Simulation summary

Crystal & Case & Method & Remark & Average length of the C–Cu bonds anchoring the molecules to the surface [Å] & Bader charge of the largest adsorbed moiety of a molecule, averaged over the molecules [e] & Inhibitor-induced change in the dipole moment of the cell, relative to the uninhibited surface, positive if its positive end points away from the surface [e Å] \\
\hline
bare Cu(111) surface & full inhibitor layer of N,N-dimethylaniline (bound by PhNMe2 → C8H10N* + ½ H2), 2.0 molecules per nm² in a 1.48 nm² surface cell & r2SCAN+rVV10 & the full layer is unfavourable at 200 °C and 100 Pa; this layer may not form & 2.07 & -0.16 & 1.04 \\